Simulation summary

According to HISS, the (100) IrCo7Ni2 surface (space group C2/m) (12.5 Å thin film) has an average DOS within approximately ±0.2 eV of the Fermi level of 0.224 states/eV per atom, a spin polarization P close to the Fermi level of 7.62 % and a maximum local spin moment of 2.270 μB.
According to PBEsol, a (110) film of PbZrF6 (about 9 Å thick, with Br for the outermost F) has a VBM depth below vacuum of 7.1 eV.
At the r2SCAN+SOC level, La4GeSb (space group P21/m) shows an average DOS within approximately ±0.4 eV of the Fermi level of 1.060 states/eV per atom.
According to LDA, P substituting for As (site 6 of 6) in In5GaAs6 (space group P3m1) (1 in 18) has a calculated HOMO-LUMO gap of 0.000 eV.
At the HSE06 level, a neutral Pt-on-La antisite in LaPtInGa2 (space group P4/nmm) (30-atom cell) shows an average DOS within approximately ±0.4 eV of the Fermi level of 0.370 states/eV per atom.
At the SevenNet-0 (machine-learned potential) level, VIr2Te4Se2 (space group Cm) shows a polycrystalline shear wave velocity of 1.407 km/s and a Debye temperature derived from elastic moduli of 164.2 K.
At the r2SCAN level, Cd substituting for Sb in Pt5SnSb (space group P4/mmm) (1 in every 4 substituted) shows an average DOS within approximately ±0.4 eV of the Fermi level of 0.272 states/eV per atom.
According to r2SCAN, Si substituting for N (site 1 of 7) in Ga6AlN7 (space group R3m) (4.76% Si doping) has a unit-cell parameter a of 3.198 Å, a c lattice constant of 55.28 Å, a mean distance between the dopant and its 4 nearest neighbours of 2.244 Å and a volume change per atom of 3.739 %.
According to r2SCAN+D4, a neutral As-on-Cu antisite (12-fold site) in CaCu6As2 (space group P4/mmm) (36-atom cell, from the pure elements) (remark: doubtful: it includes the strain energy of another functional's geometry) has a defect formation energy of -0.4 eV.
According to MACE-MPA-0 (machine-learned potential), Ti5Ru4Al (space group P4/mmm) has a formation energy from the elements of -0.7 eV/atom.
At the HSEsol level, the (111) EuPd3 surface (space group Pm-3m) (7.1 Å thin film) shows a work function φ of 3.7 eV.
According to vdW-DF3-opt1, As substituting for Sb (site 2 of 8) in InGa4Al3Sb8 (space group Cm) (1 in every 24 substituted) (remark: doubtful: it includes the strain energy of another functional's geometry) has a substitution energy E_sub of -0.4 eV.